- YScP in I4/mmm: BEEF-vdW electronic DOS in a window of about ±0.4 eV centered on the Fermi energy 1.146 states/eV per atom
- Ta₂PtPd in Cmmm, +1.5% (001) biaxial strain, out-of-plane dimension fixed: HSEsol lowest Γ-point phonon frequency excluding acoustic modes (imaginary reported as negative) 54.28 cm⁻¹
- Rb₂TaCl₃F in Immm: SCAN+rVV10 electronic DOS in a window of about ±0.2 eV centered on the Fermi energy 0.603 states/eV per atom
- LuMo₅ in P4/mmm, +1% uniaxial strain parallel to [100]: PET-OMAD-S (machine-learned potential) lowest Γ-point phonon frequency excluding acoustic modes (imaginary reported as negative) 74.68 cm⁻¹
- ZrTiS₄Br₄ in C2: r2SCAN+D3(BJ) (remark: doubtful) me* 2.99 m_e
- PdNi8 in I4/mmm: r²SCAN total magnetic moment per atom 0.7 μB per atom
- Zn₂SeS in Cm: EV93 mean high-frequency relative permittivity 5.747, directionally averaged long-wavelength refractive index 2.397
- CdVAlO₄ in Imma: r²SCAN formation energy from the elements -2.5 eV per atom
- anti-CdI2-type Ti2O in P-3m1, +1.5% shear strain between [11-20] and [1-100]: BEEF-vdW (remark: without LO-TO splitting) top zone-centre optical mode 474 cm⁻¹
- Zr2PdAl3 in R-3m, +3% uniaxial strain along [1-100]: EAM (force field) (remark: doubtful: it relaxed to a cell whose proportions differ from the given one's by over 8%; without LO-TO splitting) top zone-centre optical mode 381 cm⁻¹
- TaNb₂Ge₆ in C222: GGA-PBEsol formation energy from the elements -0.4 eV per atom
- CoRhO₄ in P2/m: vdW-DF2 electronic DOS in a window of about ±0.4 eV centered on the Fermi energy 0.948 states/eV per atom, spin polarisation in the vicinity of the Fermi level -18.75 %, largest atomic spin magnetic moment 0.388 μB